{"compound": "B7N5P2", "space_group": "I-4m2, #119", "method": "PBEsol", "remark": "doubtful", "εs": 10.1}
{"compound": "Y2SSe2", "space_group": "C2/m, #12", "method": "PBEsol", "εs": 17.8}
{"compound": "La4C4S3O", "space_group": "Cm, #8", "method": "PBEsol", "εs": 16.9}
{"compound": "SrAl2Te4", "space_group": "P4/nbm, #125", "system": "-2% equibiaxial strain in (110)", "method": "PBEsol", "remark": "doubtful", "εs": 11.7}